Computed values

1. CoP in Pnma, (001) surface, 13.7 Å film: GGA-PBE N(E) within ~0.2 eV of E_F 0.435 states/eV per atom